DFT results

| Crystal | Case | Method | Remark | Result |
|---|---|---|---|---|
| GaAs | interstitial H paired with As-site S (H_{i}–S_{As}), net spin 0 μB at charge +2 and 1 μB at charge +1, in a metastable form at charge +2 | HSE06 | one charge is never the lowest (negative U); the pair isn't bound at some charges; such values missed their lab check | Franck–Condon shift dFC in charge state +2, from the geometry of charge state +1 0.84 eV; dimensionless Huang–Rhys coupling constant S for the defect relaxing in charge state +2 from its charge +1 geometry 30; accepting-mode phonon energy ħΩ for charge state +2, along the +2/+1 configuration coordinate 28 meV; Franck–Condon shift dFC in charge state +1, from the geometry of charge state +2 0.56 eV; dimensionless Huang–Rhys coupling constant S for the defect relaxing in charge state +1 from its charge +2 geometry 23; accepting-mode phonon energy ħΩ for charge state +1, along the +2/+1 configuration coordinate 24 meV |
| hafnon (HfSiO4) | Hf-site Fe (Fe_{Hf}), net spin 5 μB at charge -1 and 4 μB at charge -2 | r2SCAN | such values missed their lab check | Franck–Condon shift dFC in charge state -1, from the geometry of charge state -2 0.81 eV; dimensionless Huang–Rhys coupling constant S for the defect relaxing in charge state -1 from its charge -2 geometry 14; accepting-mode phonon energy ħΩ for charge state -1, along the -1/-2 configuration coordinate 47 meV; Franck–Condon shift dFC in charge state -2, from the geometry of charge state -1 0.81 eV; dimensionless Huang–Rhys coupling constant S for the defect relaxing in charge state -2 from its charge -1 geometry 14; accepting-mode phonon energy ħΩ for charge state -2, along the -1/-2 configuration coordinate 46 meV |